First-principles data

crystal & space group & method & result \\
\hline
monoclinic CrMo₂O₆ & P2₁/c, no. 14 & r2SCAN+U & calculated minimum vertical gap between the valence and conduction bands 0.81 eV \\
orthorhombic YSiF₇ & Pmmn, no. 59 & HSE06 & calculated minimum vertical gap between the valence and conduction bands 9.07 eV \\
orthorhombic CsScO₂ & Cmce, no. 64 & HSE06 & calculated minimum vertical gap between the valence and conduction bands 4.85 eV; mass per unit volume 3.86 g/cm^3; energy above the convex hull of competing phases 49 meV/atom \\
monoclinic GeSe₃S & P2₁, no. 4 & r2SCAN+rVV10 & calculated minimum vertical gap between the valence and conduction bands 1.07 eV \\
In5Al7O18 & P-31m & HSE06 & calculated minimum vertical gap between the valence and conduction bands 4.48 eV; mass per unit volume 5.56 g/cm^3; energy above the convex hull of competing phases 46 meV/atom \\
tetragonal CoSbO₄ & I4₁md, no. 109 & HSE06 & calculated minimum vertical gap between the valence and conduction bands 3.49 eV; mass per unit volume 6.71 g/cm^3; energy above the convex hull of competing phases 63 meV/atom \\
orthorhombic Mg₂AsN₃ & Cmc2₁, no. 36 & HSE06 & calculated minimum vertical gap between the valence and conduction bands 4.22 eV; calculated electronic band gap Eg with SOC included 4.10 eV \\
cubic LiScCoSb & F-43m, no. 216 & r2SCAN & calculated minimum vertical gap between the valence and conduction bands 1.38 eV \\